{"compound": "SrHI (strontium hydride iodide)", "space_group": "P4/nmm, tetragonal", "system": "start: HSE06", "method": "G₀W₀@HSE06", "least direct gap by G0W0 from HSE06 [eV]": 5.89, "excess of the least direct gap over the band gap by G0W0 from HSE06 [eV]": 0.26}
{"compound": "VMnCsO4", "space_group": "F-43m, cubic", "method": "r2SCAN+U", "volume [Å³/atom]": 22}